Simulation summary

[PBEsol on HSE06 geometries] 4H-SiC, complex formed by a substitutional vanadium impurity at the silicon site and a hydrogen interstitial, 4H polytype, charge -1, spin 1/2, on the hexagonal site of Si, about Cs symmetry, nucleus: Si with 4 C at 1.87 to 1.92 Å and 1 H at 1.92 Å, 2.98 Å from the atom with the most spin, mean of 2 alike (remark: a mean over unlike nuclei or directions; the isotropic part lacks core polarization): Fermi-contact hyperfine coupling a for silicon-29 = -30.4 MHz, silicon-29 dipolar hyperfine coupling constant (A∥ − A_iso)/2 = -1.40 MHz
[HSE06 hybrid DFT] Si, complex formed by substitutional zinc and a chromium interstitial, charge 0, spin 2, about Cs symmetry, nucleus: Si with 4 Si at 2.33 to 2.42 Å and 1 Cr at 2.54 Å, 2.54 Å from the atom with the most spin, mean of 2 alike (remark: the isotropic part lacks core polarization): Fermi-contact hyperfine coupling a for silicon-29 = 7.35 MHz, silicon-29 dipolar hyperfine coupling constant (A∥ − A_iso)/2 = 0.92 MHz